Calculated properties

r2SCAN+rVV10 gives layered hexagonal (held flat) ZnO with Ca on 16.7% of the cation sites (stress-free, one quasi-random Zn40Ca8O48 cell) an average Bader charge per Zn atom of 1.29 e, an average Bader charge per Ca atom of 1.52 e and an average Bader charge per O atom of -1.33 e.